DFT results

r2SCAN meta-GGA gives NbSbO4 in Pna2_1 an incompressibility of 73 GPa.